DFT results

1. a 6-atom Mg cluster on graphene, lowest heaped or upright form: r2SCAN+rVV10 shortest Mg-Mg internuclear distance in the cluster 2.92 angstrom, nearest-neighbour distance to surface C 2.67 angstrom, Σm_Hirshfeld over the cluster atoms (spin only) 1.0 μ_B, E_adh, frozen free-cluster reference (positive = bound) 1.21 eV